## gas-to-solid reaction forming one NiAl(s) from Ni(CH2CHCH2)2(g) and 3 Al(CH3)3(g), with 2 Al(CH2CHCH2)(CH3)2(g) and 5 CH3(g) as by-products
r²SCAN+rVV10//rev-vdW-DF2 results
remark: this method missed its lab check, putting depositions too far uphill
electronic energy change of the reaction, ΔE: 5.86 eV
ΔG_rxn (200 °C, each gas at 1 bar): 3.59 eV
ΔG_rxn (300 °C, each gas at 1 bar): 3.20 eV
ΔG_rxn (400 °C, each gas at 1 bar): 2.80 eV

## oxygen vacancy near the interface between a HfO2/SiO2 stack and Si0.75Ge0.25(001) strained to the silicon lattice, 2.6 Å into the amorphous SiO2 from interface 1, the upper (001) face of Si0.75Ge0.25 against SiO2, total charge 0, reaction: among the atoms of Si-Si + a free H atom, a step that breaks Si-H and forms Si-Si and Si-H
r²SCAN+rVV10 results
remark: one path at one site in one model; the start was held apart, and is no minimum; not checked against measurements
IS energy w.r.t. neutral site + H atom at infinite separation: -0.74 eV

## clean α-Al2O3(1-102), S atom (in C2H5S; bonded to C, and to Al of the surface; accepting an H bond from O) of reacted EtSH (split into C2H5S (on Al) and H (on O)), at a coverage of 0.82/nm²
r²SCAN ΔSCF on r²SCAN+rVV10 geometries results
remark: its lab check passed, but had no case like this; other products may be lower
S 2p3/2 binding energy (referenced to the vacuum level of the adsorbate-free surface, calibrated to one measured line): 166.67 eV

## unsupported orthorhombic TiO2(100) film (α-PbO2 type, Pbcn, 6 cation layers), 3 adsorbed H2O per face per 27 Å² surface unit cell, indices based on a 4.5 × 5.5 × 4.9 Å unit cell
r²SCAN on r²SCAN+rVV10 geometries results
remark: not checked against measurements; some molecules are loosely bound and turn easily; sensitive to the arrangement of H
absolute vacuum-level difference between the two surfaces: 0.02 eV